wurtzite GaN (P63mc), B on Ga's site next to interstitial N, charge +2, Cs symmetry, local vibrational mode: the 3rd highest of 11 | DFT (r2SCAN) | angle between the c axis and the displacement of the defect B atom 62 deg